{"formula": "Cu3Co2GaO6", "sg": "P6_3/mcm, No. 193", "xc": "r²SCAN+U", "density [g/cm³]": 6.43, "energy above competing phases [meV/atom]": 1}
{"formula": "MgNi4P3", "sg": "P4/mmm, No. 123", "xc": "r2SCAN meta-GGA", "density [g/cm³]": 5.82, "energy above competing phases [meV/atom]": 7, "cohesive energy [eV/atom]": 4.39, "states at Fermi level [per eV per atom]": 0.53}
{"formula": "GaBi", "sg": "P4/nmm", "xc": "r²SCAN+rVV10", "density [g/cm³]": 8.37, "energy above competing phases [meV/atom]": 77, "cohesive energy [eV/atom]": 2.71, "states at Fermi level [per eV per atom]": 0.31}
{"formula": "Si2B3O6N", "sg": "R32", "xc": "r2SCAN meta-GGA", "density [g/cm³]": 2.27, "energy above competing phases [meV/atom]": 166, "cohesive energy [eV/atom]": 6.44}
{"formula": "Ta3Se2", "sg": "I4/mmm, No. 139", "xc": "r²SCAN+rVV10", "density [g/cm³]": 12.00, "energy above competing phases [meV/atom]": 37, "cohesive energy [eV/atom]": 6.67, "states at Fermi level [per eV per atom]": 0.35}
{"formula": "ordered Sr0.5Ca0.5O", "sg": "R-3m, No. 166", "xc": "r2SCAN meta-GGA", "density [g/cm³]": 4.30, "cohesive energy [eV/atom]": 5.45}
{"formula": "KTlSc4Te8", "sg": "C2/m", "xc": "DFT (PBEsol)", "density [g/cm³]": 5.16, "energy above competing phases [meV/atom]": 53, "states at Fermi level [per eV per atom]": 0.27}
{"formula": "LiGeTe2", "sg": "R-3m, No. 166", "xc": "r²SCAN+rVV10", "density [g/cm³]": 5.66, "energy above competing phases [meV/atom]": 78, "cohesive energy [eV/atom]": 3.08, "states at Fermi level [per eV per atom]": 0.29, "observed": "LiGeTe2 (triclinic): density 4.9 g/cm³ (X-ray density)"}
{"formula": "Ca3WO6", "sg": "R-3, No. 148", "xc": "r²SCAN+U", "density [g/cm³]": 4.79, "energy above competing phases [meV/atom]": -58}
{"formula": "InBr3", "sg": "Fddd, No. 70", "xc": "r2SCAN meta-GGA", "density [g/cm³]": 4.52, "energy above competing phases [meV/atom]": -179, "cohesive energy [eV/atom]": 2.62, "observed": "InBr3 (C2/m): cohesive energy 2.59 eV per atom (heats of formation); InBr3 (monoclinic, C2/m): density 4.74 g/cm³"}
{"formula": "IrAsS", "sg": "Pca2_1, No. 29", "xc": "r²SCAN+rVV10", "density [g/cm³]": 10.21, "energy above competing phases [meV/atom]": -176, "cohesive energy [eV/atom]": 5.30, "observed": "IrAsS (pyrite type, Pa-3): density 10.23 g/cm³ (298 K, X-ray density)"}
{"formula": "W11ReAlSi23Bi4", "sg": "I4/mmm, No. 139", "xc": "r2SCAN meta-GGA", "density [g/cm³]": 9.98, "energy above competing phases [meV/atom]": 32, "cohesive energy [eV/atom]": 5.65, "states at Fermi level [per eV per atom]": 0.12}
{"formula": "Sr3Mg4Zn2N6", "sg": "C2/m, No. 12", "xc": "r2SCAN meta-GGA", "density [g/cm³]": 4.55, "energy above competing phases [meV/atom]": 47, "cohesive energy [eV/atom]": 3.66}
{"formula": "MgNiO2", "sg": "I4_1/amd, No. 141", "xc": "r²SCAN+U", "density [g/cm³]": 5.19, "energy above competing phases [meV/atom]": -1}
{"formula": "K7Pd6(Se2)3(BF4)Se6", "sg": "R3m, No. 160", "xc": "r2SCAN meta-GGA", "density [g/cm³]": 4.41, "energy above competing phases [meV/atom]": 52, "cohesive energy [eV/atom]": 3.60}
{"formula": "Sc3BeB5", "sg": "R32, No. 155", "xc": "r²SCAN+rVV10", "density [g/cm³]": 3.46, "energy above competing phases [meV/atom]": 66, "cohesive energy [eV/atom]": 6.05, "states at Fermi level [per eV per atom]": 0.31}
{"formula": "Mg3Be12Al2N12", "sg": "P-31m", "xc": "HSE06 hybrid DFT", "density [g/cm³]": 3.14, "energy above competing phases [meV/atom]": 72}
{"formula": "Mg2MnTi3O8", "sg": "R3m", "xc": "r2SCAN meta-GGA", "density [g/cm³]": 4.07, "energy above competing phases [meV/atom]": 33, "cohesive energy [eV/atom]": 6.10, "states at Fermi level [per eV per atom]": 0.21}
{"formula": "Cu2MgO4", "sg": "P2/c, No. 13", "xc": "r²SCAN+U", "density [g/cm³]": 4.72}
{"formula": "LaBiO2Te", "sg": "Cmcm, No. 63", "xc": "r²SCAN+rVV10", "density [g/cm³]": 8.02, "cohesive energy [eV/atom]": 5.17}
{"formula": "K2C8Br", "sg": "R-3m, No. 166", "xc": "r2SCAN meta-GGA", "density [g/cm³]": 2.23, "energy above competing phases [meV/atom]": 7, "cohesive energy [eV/atom]": 6.21, "states at Fermi level [per eV per atom]": 0.26}
{"formula": "SrSc2Se4", "sg": "P2/m, No. 10", "xc": "r²SCAN+rVV10", "density [g/cm³]": 4.37, "energy above competing phases [meV/atom]": 44, "cohesive energy [eV/atom]": 5.10}
{"formula": "B2O3", "sg": "Aea2, No. 41", "xc": "r2SCAN meta-GGA", "density [g/cm³]": 3.15, "energy above competing phases [meV/atom]": 28, "cohesive energy [eV/atom]": 6.70, "observed": "B2O3 (amorphous): density 1.844 g/cm³ (298 K, glass, 18-25 C); B2O3 (phase not stated): cohesive energy 3145.7 kJ/mol (298 K, standard enthalpy of atomisation)"}
{"formula": "MgNb3O8", "sg": "P2", "case": "no spin", "xc": "r2SCAN meta-GGA", "density [g/cm³]": 5.24, "cohesive energy [eV/atom]": 6.53, "states at Fermi level [per eV per atom]": 0.408}
{"formula": "BiTe2", "sg": "C2/m", "case": "no spin", "xc": "r²SCAN+rVV10", "density [g/cm³]": 7.33, "cohesive energy [eV/atom]": 2.70, "states at Fermi level [per eV per atom]": 0.092}
{"formula": "Fe7Ru2Si9", "sg": "P-3m1, No. 164", "xc": "r2SCAN meta-GGA", "density [g/cm³]": 7.29, "energy above competing phases [meV/atom]": 40, "cohesive energy [eV/atom]": 5.17, "states at Fermi level [per eV per atom]": 0.11}
{"formula": "MoO3", "sg": "Amm2, No. 38", "xc": "r²SCAN+rVV10", "density [g/cm³]": 4.23, "energy above competing phases [meV/atom]": 30, "cohesive energy [eV/atom]": 5.70, "observed": "MoO3 (Pnma): density 4.69 g/cm³ (298 K); MoO3 (rhombic, Pnma): cohesive energy 5.5367 eV per atom (0 K)"}
{"formula": "Bi6UO12", "sg": "R-3, No. 148", "xc": "r2SCAN meta-GGA", "density [g/cm³]": 8.96, "energy above competing phases [meV/atom]": -13, "cohesive energy [eV/atom]": 4.55}
{"formula": "ZrSn3O8", "sg": "Pmn2_1, No. 31", "xc": "r2SCAN meta-GGA", "density [g/cm³]": 6.48, "energy above competing phases [meV/atom]": 18, "cohesive energy [eV/atom]": 5.50}
{"formula": "TlAgO2", "sg": "P6_3/mmc, No. 194", "xc": "r²SCAN+rVV10", "density [g/cm³]": 8.91, "energy above competing phases [meV/atom]": 4, "cohesive energy [eV/atom]": 3.39, "states at Fermi level [per eV per atom]": 0.13}
{"formula": "InSbS3", "sg": "Pnma, No. 62", "xc": "r²SCAN+rVV10", "density [g/cm³]": 4.26, "energy above competing phases [meV/atom]": 42, "cohesive energy [eV/atom]": 3.43}
{"formula": "LiInSi", "sg": "F-43m, No. 216", "xc": "r2SCAN meta-GGA", "density [g/cm³]": 4.12, "energy above competing phases [meV/atom]": 38, "cohesive energy [eV/atom]": 3.09}